Q: What does HSE06 hybrid DFT give for Ca_Ga near the Si3N4/GaN heterointerface on the polar faces (3.0 Å from the Si3N4/Ga-face GaN(0001) interface (interface 1), on the GaN side) (remark: one site in one model; this method missed its lab check)?
A: The energy of the 0/-1 transition level relative to the valence-band edge of GaN is 0.68 eV.

Task: estimate the HISS result for an N-vacancy–2H complex near the interface of a SiO2 overlayer on the polar GaN faces (1.3 Å from the SiO2/Ga-face GaN(0001) interface (interface 1), on the GaN side) (remark: one site in one model; a metastable level in HSE06; the passivant doesn't stay bonded at the defect; the defect moves or rebonds away from this site; includes a wider rearrangement of the stack; its depth differs with its charge; the same calculation in HSE06 missed its lab check).
Answer: energy of the +5/+4 transition level relative to the valence-band edge of GaN 1.76 eV, energy of the +4/+3 transition level relative to the valence-band edge of GaN 1.64 eV, energy of the +3/+2 transition level relative to the valence-band edge of GaN 2.12 eV and energy of the +2/+1 transition level relative to the valence-band edge of GaN 1.31 eV